Computed values

- powellite (CaMoO4): r²SCAN lattice thermal conductivity along the most conductive direction at 300 K (BTE, r2SCAN) 3.58 W/(m K)
- chalcopyrite ZnSiAs2 in I-42d, tetragonal: r²SCAN lattice thermal conductivity along the most conductive direction at 300 K (BTE, r2SCAN) 22.56 W/(m K)
- enargite-type Cu3PSe4: r²SCAN lattice thermal conductivity along the most conductive direction at 300 K (BTE, r2SCAN) 3.34 W/(m K)
- NdYBr3 in C2/m, monoclinic: r2SCAN+rVV10 lattice thermal conductivity along the most conductive direction at 300 K (BTE, r2SCAN) 4.08 W/(m K)
- MgSnN2 in Pna21: r²SCAN lattice thermal conductivity along the most conductive direction at 300 K (BTE, r2SCAN) 49.38 W/(m K)
- Na2ZnPtO4 in P2/m, monoclinic: r²SCAN lattice thermal conductivity along the most conductive direction at 300 K (BTE, r2SCAN) 15.24 W/(m K)
- YSc3S6 in P2_1/m, monoclinic: r2SCAN+rVV10 lattice thermal conductivity along the most conductive direction at 300 K (BTE, r2SCAN) 5.49 W/(m K)
- SrNb4O10 in P1: r²SCAN lattice thermal conductivity along the most conductive direction at 300 K (BTE, r2SCAN) 4.17 W/(m K)
- CdGa4Sb4Se in Cm, temperature: 300: r²SCAN lattice thermal conductivity along the most conductive direction at 300 K (BTE, r2SCAN) 10.80 W/(m K), average lattice thermal conductivity κL at 300 K without isotope scattering (Boltzmann transport equation, r2SCAN) 9.40 W/(m K), four-phonon scattering fraction for heat-carrying modes at 300 K from the Boltzmann transport equation with r2SCAN 16.0 %, phonon mean free path at 50% cumulative lattice thermal conductivity at 300 K (BTE, r2SCAN) 245.5 nm, r2SCAN-BTE κl ∥ a at 300 K 8.66 W/(m K), BTE-calculated b-direction phonon thermal conductivity κph at 300 K in r2SCAN 10.80 W/(m K)
- Mg5VO6 in C2/m, monoclinic, temperature: 300: r²SCAN (remark: without scattering by spins) lattice thermal conductivity along the most conductive direction at 300 K (BTE, r2SCAN) 35.11 W/(m K), average lattice thermal conductivity κL at 300 K without isotope scattering (Boltzmann transport equation, r2SCAN) 31.71 W/(m K), r2SCAN-BTE κl ∥ a at 300 K 27.72 W/(m K), BTE-calculated b-direction phonon thermal conductivity κph at 300 K in r2SCAN 35.11 W/(m K), r2SCAN BTE lattice thermal conductivity along c at 300 K 26.79 W/(m K)
- CuPt-ordered InGaP2 in R3m, rhombohedral: r²SCAN lattice thermal conductivity along the most conductive direction at 300 K (BTE, r2SCAN) 45.95 W/(m K)
- monoclinic Cu2SiS3 in Cc, monoclinic: r²SCAN lattice thermal conductivity along the most conductive direction at 300 K (BTE, r2SCAN) 5.05 W/(m K)
- RbLuO2 in R-3m, rhombohedral: r²SCAN lattice thermal conductivity along the most conductive direction at 300 K (BTE, r2SCAN) 11.33 W/(m K), relative increase in r²SCAN κ_lat at T = 300 K on removing phonon-isotope scattering 0.84 %
- otavite (CdCO3) in R-3c: r²SCAN lattice thermal conductivity along the most conductive direction at 300 K (BTE, r2SCAN) 4.48 W/(m K)
- In7AlP8 in F-43m, cubic: r2SCAN+rVV10 lattice thermal conductivity along the most conductive direction at 300 K (BTE, r2SCAN) 35.34 W/(m K)
- AcOCl in P4/nmm, tetragonal: r²SCAN lattice thermal conductivity along the most conductive direction at 300 K (BTE, r2SCAN) 7.14 W/(m K)